CaW2O7 in R-3m, #166; hybrid DFT (HSE06); formation energy: -2.41 eV/atom
BaTh2S5 in I4/mcm, #140; DFT (r2SCAN); mean atomic volume: 25.9 Å3/atom
KGd2CuS4 in Cmcm, #63; DFT (r2SCAN); density ρ: 4.86 g/cm3; formation energy with respect to competing phases: -28 meV per atom; E_coh: 4.97 eV/atom
CsFeO2 in I-42d, #122; r2SCAN+U; formation energy with respect to competing phases: -107 meV per atom
Mn6AgZnC2 in Fm-3m, #225; DFT (r2SCAN); highest magnetic moment on any atom: 3.14 μ_B; magnetization: 1.84 T; absolute value of the spin polarization at E_F: 4 %; energy of the lowest non-ferromagnetic order relative to the ferromagnetic state: 10 meV per magnetic atom
Li2LuCuCl6 in P-31c, #163; DFT (r2SCAN); formation energy: -1.93 eV/atom
YBi3O6 in R-3, #148; DFT (r2SCAN); mean atomic volume: 17.3 Å3/atom
CdZn2MnS4 in P3m1; DFT (r2SCAN); highest magnetic moment on any atom: 4.15 μ_B; magnetization: 0.00 T; energy of the lowest non-ferromagnetic order relative to the ferromagnetic state: -106 meV per magnetic atom
indium oxide fluoride (InOF) in F-43m, #216; DFT (r2SCAN); formation energy: -2.18 eV/atom
SrAg2Sn2 in P4/nmm; DFT (r2SCAN); net spin moment: 0.00 Bohr magnetons per atom
RbKAu2Te2 in Pmma, #51; DFT (r2SCAN); mean atomic volume: 35.7 Å3/atom
Na2MnTiS4 in P2/m; DFT (r2SCAN) (remark: the magnetic order is undecided); net spin moment: 0.62 Bohr magnetons per atom